crystal & space group & system & functional & remark & result \\
\hline
Y$_{2}$Fe$_{2}$CSn$_{2}$ & No. 12 & Mn substituting for Fe ($\mathrm{Mn_{Fe}}$), 1 in 8 & GGA-PBEsol & - & lattice constant a 11.06 Å; lattice constant b 4.063 Å; lattice constant c 7.088 Å; mean distance from the doped site to its nearest neighbour 1.762 Å; change in volume per atom 0.249 % \\
La$_{2}$Ir$_{2}$Pt$_{2}$P$_{3}$ & No. 119 & - & r²SCAN & - & lattice constant a 4.109 Å; lattice constant c 19.52 Å; density 11.54 g/cm³; mean distance to the nearest neighbour 2.547 Å; shortest distance between two atoms 2.342 Å \\
TaS2 & R-3m & Mo substituting for Ta, 1 in 8 & r²SCAN+D3(BJ) & - & lattice constant a 3.350 Å; lattice constant c 35.96 Å; mean distance from the doped site to its 6 nearest neighbours 2.444 Å; change in volume per atom -0.905 % \\
Heusler Co$_{2}$FeSi & - & Sb substituting for Si ($\mathrm{Sb_{Si}}$), 1 in 8 & r²SCAN & - & lattice constant a 5.655 Å; mean distance from the doped site to its 8 nearest neighbours 2.525 Å; change in volume per atom 2.977 % \\
K2NaTa3O9 & P-3m1 & Hf substituting for Ta (site 1 of 2), 1 in 6 & r²SCAN & - & lattice constant a 5.661 Å; lattice constant c 6.939 Å; mean distance from the doped site to its 6 nearest neighbours 2.067 Å; change in volume per atom 2.203 % \\
ordered InP$_{0.25}$As$_{0.5}$Sb$_{0.25}$ & No. 1 & Te substituting for P ($\mathrm{Te_{P}}$), 1 in 4 & r²SCAN & - & lattice constant a 4.413 Å; lattice constant b 7.596 Å; lattice constant c 7.670 Å; mean distance from the doped site to its 4 nearest neighbours 2.932 Å; change in volume per atom 3.023 % \\
Ca$_{2}$FePbO$_{6}$ & No. 14 & Na substituting for Ca ($\mathrm{Na_{Ca}}$), 1 in 8 & HSE & not the ground state & lattice constant a 5.435 Å; lattice constant b 5.706 Å; lattice constant c 9.428 Å; mean distance from the doped site to its 8 nearest neighbours 2.599 Å; change in volume per atom -1.543 % \\
MnGaGe & No. 129 & Al substituting for Ga ($\mathrm{Al_{Ga}}$), 1 in 8 & r²SCAN & - & lattice constant a 3.916 Å; lattice constant c 5.911 Å; mean distance from the doped site to its 9 nearest neighbours 2.667 Å; change in volume per atom -5.582 % \\
ordered ZnS$_{0.5}$Se$_{0.5}$ & No. 6 & - & r²SCAN & - & lattice constant a 6.770 Å; lattice constant b 3.909 Å; lattice constant c 9.566 Å \\
In$_{18}$Ga$_{6}$SbSe$_{23}$ & No. 157 & - & r²SCAN+D3(BJ) & - & lattice constant a 6.885 Å; lattice constant c 33.31 Å \\
Mg$_{2}$ScNi$_{9}$ & No. 166 & - & r²SCAN & - & lattice constant a 4.737 Å; lattice constant c 23.38 Å \\
ZnMn$_{2}$Te$_{4}$ & No. 141 & Ga substituting for Zn ($\mathrm{Ga_{Zn}}$), 1 in 4 & r²SCAN & - & lattice constant a 8.149 Å; lattice constant c 11.65 Å; mean distance from the doped site to its 4 nearest neighbours 2.652 Å; change in volume per atom 0.870 % \\
Mn$_{2}$FeSi & No. 139 & Bi substituting for Si ($\mathrm{Bi_{Si}}$), 1 in 8 & GGA-PBEsol & doubtful & lattice constant a 3.945 Å; lattice constant c 11.37 Å; mean distance from the doped site to its 8 nearest neighbours 2.570 Å; change in volume per atom 3.837 % \\
ordered Hg$_{0.25}$Zn$_{0.75}$S$_{0.75}$Te$_{0.25}$ & No. 8 & In substituting for Hg ($\mathrm{In_{Hg}}$), 1 in 4 & r²SCAN & doubtful: two programs disagree under PBEsol & lattice constant a 14.88 Å \\
ordered In$_{0.5}$Al$_{0.5}$Se & No. 2 & - & GGA-PBEsol & - & lattice constant a 6.141 Å; lattice constant b 6.292 Å; lattice constant c 6.854 Å; density 4.814 g/cm³; mean distance to the nearest neighbour 2.562 Å; shortest distance between two atoms 2.404 Å \\
Zr$_{3}$S$_{2}$Se$_{4}$ & - & Sb substituting for Se ($\mathrm{Sb_{Se}}$) (site 1 of 2) in a sheet, 1 in 12 & r²SCAN & - & lattice constant a 3.762 Å; lattice constant b 19.57 Å; height between the outermost atoms 3.537 Å; mean distance from the doped site to its 3 nearest neighbours 2.957 Å; change in area per atom -0.537 % \\
La2GaSi5 & Amm2 & - & r²SCAN & doubtful: the k-mesh, or the interpolation on it, may be too coarse & lattice constant a 4.613 Å; lattice constant b 6.360 Å; lattice constant c 11.05 Å \\
ordered Zr$_{0.75}$Ti$_{0.25}$Te$_{2}$ & - & two-dimensional crystal & r²SCAN & - & lattice constant a 7.943 Å; height between the outermost atoms 3.570 Å \\
Ti$_{3}$Si$_{5}$C$_{8}$ & No. 6 & P substituting for C ($\mathrm{P_{C}}$) (site 3 of 8), 1 in 16 & r²SCAN & - & lattice constant a 5.538 Å; lattice constant b 3.182 Å; lattice constant c 10.64 Å; mean distance from the doped site to its 4 nearest neighbours 2.246 Å; change in volume per atom 3.275 % \\
SrCu$_{2}$O$_{3}$ & No. 65 & Zn substituting for Cu ($\mathrm{Zn_{Cu}}$), 1 in 12 & r²SCAN & - & lattice constant a 3.946 Å; lattice constant b 11.49 Å; lattice constant c 3.505 Å; mean distance from the doped site to its 4 nearest neighbours 1.964 Å; change in volume per atom 0.363 % \\
ZrTa3C4 & Pmmm & Sc substituting for Zr, 1 in 4 & r²SCAN & - & lattice constant a 3.185 Å; lattice constant b 4.505 Å; lattice constant c 6.395 Å; mean distance from the doped site to its 6 nearest neighbours 2.272 Å; change in volume per atom -0.500 % \\
Cu$_{2}$HgSiS$_{4}$ & No. 31 & Co substituting for Hg ($\mathrm{Co_{Hg}}$), 1 in 4 & HSE & - & lattice constant a 7.556 Å; lattice constant b 6.504 Å; lattice constant c 6.252 Å; mean distance from the doped site to its 4 nearest neighbours 2.372 Å; change in volume per atom -1.748 % \\
Ba$_{2}$AuSn$_{3}$ & No. 69 & Al substituting for Sn ($\mathrm{Al_{Sn}}$) (site 1 of 2), 1 in 12 & r²SCAN & - & lattice constant a 9.551 Å; lattice constant b 10.14 Å; lattice constant c 16.57 Å; mean distance from the doped site to its 3 nearest neighbours 2.619 Å; change in volume per atom -1.170 % \\
LaBr$_{2}$ & - & Se substituting for Br ($\mathrm{Se_{Br}}$) in a sheet, 1 in 24 & r²SCAN & doubtful: the cells may differ in a second way, such as a distortion that only some of them made, so their differences needn't come from the stated change & lattice constant a 4.156 Å; height between the outermost atoms 3.855 Å; mean distance from the doped site to its 3 nearest neighbours 2.876 Å; change in area per atom 1.083 % \\
Nb2Ir2GaBi & Fdd2 & Ru substituting for Ir, 1 in 8 & r²SCAN & - & lattice constant a 8.739 Å; lattice constant b 8.732 Å; lattice constant c 12.28 Å; mean distance from the doped site to its 8 nearest neighbours 2.650 Å; change in volume per atom -0.158 % \\
SrMgRh$_{2}$Ge$_{2}$ & No. 99 & - & r²SCAN & - & lattice constant a 4.099 Å; lattice constant c 7.349 Å \\
Hf$_{5}$TaRu$_{6}$ & No. 71 & - & r²SCAN & - & lattice constant a 4.550 Å; lattice constant b 6.429 Å; lattice constant c 13.64 Å; density 13.98 g/cm³; mean distance to the nearest neighbour 2.764 Å; shortest distance between two atoms 2.754 Å \\
Ni$_{9}$Sn$_{2}$Sb & No. 123 & Pt substituting for Ni ($\mathrm{Pt_{Ni}}$) (site 4 of 4), 1 in 36 & r²SCAN & - & lattice constant a 3.698 Å; lattice constant c 11.12 Å; mean distance from the doped site to its 12 nearest neighbours 2.668 Å; change in volume per atom 1.005 % \\
Ag2PO4 & Fddd & - & GGA-PBEsol & - & lattice constant a 5.270 Å; lattice constant b 11.80 Å; lattice constant c 11.81 Å \\
Zn3SSe2 & P3m1 & Br substituting for S (site 2 of 2), 1 in 8 & r²SCAN & - & lattice constant a 3.968 Å; lattice constant c 19.43 Å; mean distance from the doped site to its 4 nearest neighbours 2.696 Å; change in volume per atom 1.802 % \\
ZrPtS$_{2}$Se$_{2}$ & No. 164 & As substituting for Se ($\mathrm{As_{Se}}$), 1 in 8 & r²SCAN+D3(BJ) & - & lattice constant a 3.695 Å; lattice constant c 11.19 Å; mean distance from the doped site to its 3 nearest neighbours 2.458 Å; change in volume per atom -1.255 % \\
Ba$_{5}$As$_{2}$ & No. 15 & Sr substituting for Ba ($\mathrm{Sr_{Ba}}$) (4-fold site), 5% Sr & r²SCAN & - & lattice constant a 17.82 Å; lattice constant b 7.672 Å; lattice constant c 8.758 Å; mean distance from the doped site to its 4 nearest neighbours 3.298 Å; change in volume per atom -0.957 % \\